r2SCAN+rVV10 gives Pm-3m LaB6 (111) deposited on P6/mmm MgB2 (0001) an interface separation energy of 2.85 J m⁻², a minimum distance across the interface d_min of 1.75 Å and a junction contact potential of -1.34 eV.
HSE06 predicts that I-42d MgGeAs2(110) on I-42d CdGeAs2(110), fit 3 (remark: this method missed its lab check) has a valence band offset (film relative to the substrate) of -0.28 eV and a conduction band offset (film relative to the substrate) of 0.79 eV.